compound  space group  case  method  remark  result
wurtzite AlN  P63mc  neutral H interstitial, 36-atom cell, Al-rich  DFT-PBEsol  -  E_form 2.69 eV
NiFe  P-6m2, hexagonal  (11-20)-oriented surface, 3.7 Å film  DFT-PBEsol  -  magnetic moment 1.81 Bohr magnetons per atom
A15 Ta₃Sn  -  point defect Hf_Ta, 16.7% Hf  DFT-PBE  doubtful: the average over energy may be far from the value at the Fermi level itself, and can even change the other way  DOS near EF (about ±0.4 eV) 1.057 states/eV per atom
IrNiSi₂  Pmm2, orthorhombic  (110)-oriented surface, 8.9 Å film  MACE-MPA-0 (machine-learned potential)  -  surface energy per unit area 1.14 J/m2
MgZn3O4  Amm2  (010) surface, 11.5 Å film  DFT (LDA)  doubtful: the cell's symmetry or starting geometry may have kept it from a lower structure  surface energy per unit area 3.12 J/m2
Al₃AsSb₂  P-4m2, tetragonal  neutral point defect Hᵢ, 24-atom cell, from the pure elements  LAK  doubtful: it includes the strain energy of another functional's geometry  E_form 1.89 eV
YPbPSe  P4/mmm, tetragonal  (110)-oriented surface, 11.8 Å film  WC  doubtful: it includes the strain energy of another functional's geometry  surface energy per unit area 0.46 J/m2
In₃PSb₂  P3m1, trigonal  -  DFT-r2SCAN  -  unit-cell parameter a 4.484 Å; lattice constant c 11.01 Å
Cs₂TiF₆  P-3m1, trigonal  -  DFT (LDA)  -  ΔHf -3.49 eV atom⁻¹
HfNbGe₄  F222, orthorhombic  -  DFT-PBEsol  -  V/N 16.7 Å3/atom
InGa₂PAs₂  Imm2, orthorhombic  (100)-oriented surface, 8.1 Å film  DFT-PBEsol  -  calculated Eg 1.07 eV
PbSiC₂  P3m1, trigonal  (11-20)-oriented surface, 5.1 Å film  PET-OMat-S+D3(BJ) (machine-learned potential)  -  surface energy per unit area 1.15 J/m2